DFT results

crystal & case & functional & remark & result \\
\hline
amorphous Ga-Zn oxide (Ga:Zn = 1:2) & Zn atom (neighbours O at 1.96, 1.97, 2.02 and 2.06 Å; nearest metal Zn at 2.86 Å; 3.05 Å from the defect) at interstitial H (charge +1; as a hydroxyl; nearest metals Zn at 2.3 Å, Zn at 2.4 Å, Ga at 2.6 Å, Zn at 2.7 Å and Zn at 3.1 Å) & LAK on r²SCAN geometries & such values missed their lab check; a learned potential made the glass; includes a lasting rearrangement of the glass & ⁶⁷Zn NMR quadrupolar coupling parameter C_Q -15.9 MHz; quadrupole asymmetry parameter η 0.66 \\
amorphous In-Ga-Zn oxide (In:Ga:Zn = 4:2:3) & Zn atom (bonded to 4 O; to 5 O without the defect; 2.40 Å from the defect) at an O vacancy holding two H (charge 0; as two H on metals; the missing O was bonded to 1 In, 1 Ga and 2 Zn; nearest metals Ga at 1.6 Å, Zn at 1.9 Å, In at 2.5 Å, Zn at 2.7 Å and Zn at 3.4 Å) & LAK on r²SCAN geometries & such values missed their lab check; a learned potential made the glass & ⁶⁷Zn NMR quadrupolar coupling parameter C_Q 30.9 MHz \\
a-In-Zn-O (cation ratio In:Zn = 1:2) & Zn atom (bonded to 4 O; 3.79 Å from the defect) at an O vacancy holding two H (charge +2; as one H on metal and a hydroxyl; the missing O was bonded to 2 In and 2 Zn; nearest metals In at 2.1 Å, Zn at 2.1 Å, Zn at 2.4 Å, In at 2.8 Å and Zn at 3.0 Å) & r2SCAN & such values missed their lab check; a learned potential made the glass; the sign means little, as η is near 1 & ⁶⁷Zn NMR quadrupolar coupling parameter C_Q -16.1 MHz; quadrupole asymmetry parameter η 0.93 \\
am-InGaZnO$_4$ & Zn atom (bonded to 4 O; 3.87 Å from the defect) at an O vacancy holding two H (charge 0; as one H on metal and a hydroxyl; the missing O was bonded to 3 In; nearest metals In at 2.0 Å, In at 2.2 Å, In at 2.3 Å, Zn at 3.0 Å and In at 3.2 Å) & LAK on r²SCAN geometries & such values missed their lab check; a learned potential made the glass; includes a lasting rearrangement of the glass & ⁶⁷Zn NMR quadrupolar coupling parameter C_Q 31.1 MHz \\
amorphous oxide with a metal composition of In:Ga:Zn = 3:1:2 & Zn atom (neighbours O at 1.91, 2.01 and 2.05 Å; H at 1.67 Å; nearest metal Zn at 2.66 Å; 1.67 Å from the defect) at an O vacancy with one H 4.0 Å away (charge -1; as H on metal; the missing O was bonded to 2 In and 2 Zn; the metals nearest to the vacant site are In at 1.3 Å, In at 1.7 Å, In at 2.8 Å, Zn at 3.8 Å and Ga at 3.8 Å) & LAK on r²SCAN geometries & such values missed their lab check; a learned potential made the glass; metals trap two of the electrons, and in HSE06 such forms are almost never as stable as charge +1; the sign means little, as η is near 1 & ⁶⁷Zn NMR quadrupolar coupling parameter C_Q -21.8 MHz; quadrupole asymmetry parameter η 0.99 \\
amorphous oxide with a metal composition of In:Ga:Zn = 1:1:4 & Zn atom (bonded to 4 O; 2.50 Å from the defect) at interstitial H (charge -1; as a hydroxyl; nearest metals Zn at 2.5 Å, Zn at 2.5 Å, Zn at 2.5 Å, Zn at 2.8 Å and Ga at 3.2 Å) & LAK on r²SCAN geometries & such values missed their lab check; a learned potential made the glass; it may ionize in a larger cell; metals trap two of the electrons, and in HSE06 such forms are almost never as stable as charge +1; the sign means little, as η is near 1 & ⁶⁷Zn NMR quadrupolar coupling parameter C_Q -15.4 MHz \\
a-Ga-Zn-O (cation ratio Ga:Zn = 2:1) & Zn atom (bonded to 3 O; to 4 O without the defect; 2.46 Å from the defect) at an O vacancy holding one H (charge +1; as H on metal; the missing O was bonded to 2 Ga and 2 Zn; nearest metals Ga at 1.7 Å, Ga at 2.2 Å, Zn at 2.5 Å, Zn at 2.5 Å and Zn at 2.9 Å) & HSE06 on r²SCAN geometries & such values missed their lab check; a learned potential made the glass & ⁶⁷Zn NMR quadrupolar coupling parameter C_Q 54.8 MHz \\
amorphous oxide with a metal composition of In:Ga:Zn = 2:1:3 & Zn atom (bonded to 5 O; 2.74 Å from the defect) at interstitial H (charge -1; as a hydroxyl; nearest metals Zn at 2.2 Å, In at 2.4 Å, In at 2.6 Å, Zn at 2.7 Å and Zn at 2.8 Å) & LAK on r²SCAN geometries & such values missed their lab check; a learned potential made the glass; it may ionize in a larger cell; metals trap two of the electrons, and in HSE06 such forms are almost never as stable as charge +1 & ⁶⁷Zn NMR quadrupolar coupling parameter C_Q 13.0 MHz \\
a-Ga-Zn-O (cation ratio Ga:Zn = 1:5) & Zn atom (bonded to 4 O; 3.52 Å from the defect) at an O vacancy (charge +2; the missing O was bonded to 1 Ga and 3 Zn; nearest metals Zn at 1.8 Å, Zn at 2.1 Å, Zn at 2.3 Å, Ga at 2.5 Å and Zn at 3.2 Å) & LAK on r²SCAN geometries & such values missed their lab check; a learned potential made the glass & ⁶⁷Zn NMR quadrupolar coupling parameter C_Q 22.3 MHz \\
a-In-Zn-O (cation ratio In:Zn = 1:3) & Zn atom (bonded to 4 O at 1.93 to 2.26 Å), undefected host, quenched structure no. 5 & LAK on r²SCAN geometries & such values missed their lab check; a learned potential made the glass & ⁶⁷Zn NMR quadrupolar coupling parameter C_Q 37.0 MHz \\
a-Ga-Zn-O (cation ratio Ga:Zn = 1:1) & Zn atom (bonded to 4 O at 1.91 to 2.07 Å), undefected host, quenched structure no. 5 & LAK on r²SCAN geometries & such values missed their lab check; a learned potential made the glass & ⁶⁷Zn NMR quadrupolar coupling parameter C_Q -23.0 MHz \\
amorphous oxide with a metal composition of In:Ga:Zn = 2:1:1 & Zn atom (bonded to 4 O; 2.65 Å from the defect) at an O vacancy with one H 3.1 Å away (charge -1; as H on metal; the missing O was bonded to 1 Ga and 2 Zn; the metals nearest to the vacant site are Zn at 1.6 Å, Ga at 1.6 Å, Zn at 2.2 Å, Zn at 2.6 Å and In at 3.3 Å) & LAK on r²SCAN geometries & such values missed their lab check; a learned potential made the glass; the structure isn't a minimum in HSE06; it may ionize in a larger cell; metals trap two of the electrons, and in HSE06 such forms are almost never as stable as charge +1 & ⁶⁷Zn NMR quadrupolar coupling parameter C_Q 40.6 MHz \\